Calculated properties

Compound; Space group; Method; Volume [Å3/atom]
Bi2OsO6; P-1; r2SCAN; 13
Nb-Mo-Ru compound Nb6Mo5Ru; Immm; r2SCAN; 17
Eu4N2HBr; R-3m; r2SCAN; 20
Y-Co-Ni-Ga compound Y2CoNi3Ga4; P-4m2; r2SCAN; 16
Ti5VMn6; Immm; r2SCAN; 14
cesium cerium dysprosium sulfide (Cs3Ce2DyS6); C2/m; r²SCAN+rVV10; 30
CuScSnTe3; P21/m; r²SCAN+rVV10; 27
Ti-Rh-Al compound TiRh2Al3; P4/mmm; r2SCAN; 14